Computed values

formula & symmetry & case & functional & remark & highest Γ-point phonon frequency [1/cm] \\
\hline
ZrCaO3 & P4mm, tetragonal & using the PbZrO3 cell parameters & PBEsol & without LO-TO splitting & 572 \\
Zn3CdS3Se & P3m1, trigonal & - & Stillinger-Weber (force field) & without LO-TO splitting & 453 \\
LiLaSn2O6 & Pmm2 & - & MACE-MPA-0 (machine-learned potential) & without LO-TO splitting & 723 \\
CrB & Cmcm, orthorhombic & uniaxially strained by -1% along [010] & PET-OMat-S (machine-learned potential) & without LO-TO splitting & 821 \\